Computed values

| formula | system | method | remark | initial-state oxygen 1s core-electron binding energy minus its mean value in the film without defects [eV] | ΔE_B(O 1s, initial state) with respect to the same site in the defect-free cell [eV] |
|---|---|---|---|---|---|
| amorphous InGaZnO4 (cooled at 270 K/ps) | O atom (bonded to 3 In and 1 Ga; 3.85 Å from the defect) at an O vacancy holding two H (charge +2; as one H on metal and a hydroxyl; the missing O was bonded to 1 In, 1 Ga and 2 Zn; nearest metals Ga at 1.8 Å, In at 2.1 Å, Zn at 2.4 Å, Zn at 2.5 Å and In at 3.5 Å) | r2SCAN meta-GGA | not checked against measurements; a learned potential made the glass; without the cell's charged background, about 0.2 eV higher per unit of positive charge; with the core hole its sign may differ | 0.53 | 0.23 |